According to HSE06, a neutral cesium monovacancy in cubic FeCsF₃ (35-atom cell) has a net magnetic moment of the simulation cell (spin only) of 29 Bohr magnetons and a max. atomic spin moment ms of 4.276 Bohr magnetons.
According to PBEsol+U, neutral copper at an interstitial site in tetragonal MnSr₂Si₂O₇ [P4̄2₁m, #113] (48-atom cell) has a net magnetic moment of the simulation cell (spin only) of 19 Bohr magnetons and a max. atomic spin moment ms of 4.566 Bohr magnetons.